First-principles data

LC-ωPBE-D3(BJ)/SMD//B3LYP-D4 with no outer waters gives the conversion of [Hf(OH)4(H2O)2] to [HfF(OH)3(H2O)2] in water with uptake of HF and release of H2O (remark: not checked against measurements, and ωB97M-V/SMD's mean absolute error on binding constants is 8.1 log units) a decimal logarithm of the equilibrium constant K at 25 °C of 12.7.
r2SCAN+rVV10//rev-vdW-DF2 gives the sublimation 1/2 Mn2(CO)10(s) → MnC5O5(g) (molecular crystal, space group C2/c, 2 formula units per primitive cell) (remark: the same calculation in rev-vdW-DF2 missed its lab check on differences between like compounds) a static-lattice sublimation energy of 135.1 kJ mol⁻¹ and a molar enthalpy of sublimation at T = 298 K of 128.7 kJ mol⁻¹.